Simulation summary

We ran r2SCAN on the (130) BiSc$_6$S$_4$ surface [Cmcm] (outermost layer half a plane of Bi, subsurface Sc) and found that its tensile surface stress τ averaged over in-plane directions is 1.7 N/m.
When the (01-12) surface of Ni3C [R-3c] (ending in half a plane of Ni over Ni and C) is calculated with r2SCAN, the tensile surface stress τ averaged over in-plane directions is 1.6 N/m.
We ran r2SCAN on the (101) CaSc$_4$Rh$_5$ surface [P4/mmm] (outermost layer ScRh, subsurface ScRh and CaRh) and found that its tensile surface stress τ averaged over in-plane directions is 0.6 N/m.
When the (001) BaAgScSe$_2$S surface [Cmcm] (outermost layer half a plane of BaAgS, subsurface Se) is calculated with r2SCAN, the tensile surface stress τ averaged over in-plane directions is 0.0 N/m.
We ran r2SCAN on the (211) surface of Zr2Ir [I4/mcm] (ending in Ir over Zr) and found that its tensile surface stress τ averaged over in-plane directions is 1.7 N/m.
We ran r²SCAN+rVV10 on the (010) Y$_5$BiTe$_5$ surface [C2/m] (outermost layer Y$_5$BiTe$_5$, subsurface Y$_5$BiTe$_5$) and found that its tensile surface stress τ averaged over in-plane directions is 0.9 N/m.
We ran r2SCAN on the (0001) surface of W2N [P63/mmc] (ending in half a plane of N over W) and found that its tensile surface stress τ averaged over in-plane directions is 0.8 N/m.
We ran r2SCAN on the (100) Ga$_4$Al$_5$ surface [Cmmm] (outermost layer Ga$_2$Al, subsurface 3 Al) and found that its tensile surface stress τ averaged over in-plane directions is 1.3 N/m.
When the (001) surface of BaNiGe [Pnma] (ending in Ba over Ge) is calculated with r2SCAN, the tensile surface stress τ averaged over in-plane directions is 0.6 N/m.
We ran r²SCAN+rVV10 on the (210) facet of galena (PbS) (outermost layer half a plane of PbS, subsurface PbS) and found that its tensile surface stress τ averaged over in-plane directions is 0.2 N/m.
When the (001) double perovskite Sr$_2$FeReO$_6$ surface [I4/m] (outermost layer half a plane of Sr$_2$O$_2$, subsurface FeReO$_4$) is calculated with r2SCAN, the tensile surface stress τ averaged over in-plane directions is 0.7 N/m.
We ran r2SCAN on the (100) surface of SrPtGe [P213] (ending in Pt over Sr) and found that its tensile surface stress τ averaged over in-plane directions is -0.1 N/m.